DFT results

DFT (PBE) predicts that the (100) surface of Co2NiSi6 (space group I4/mmm) (5.7 Å film) has a mean distance to the nearest neighbour of 2.304 Å, a distance between the film's outermost nuclei of 3.806 Å and a shortest distance between two atoms of 2.283 Å.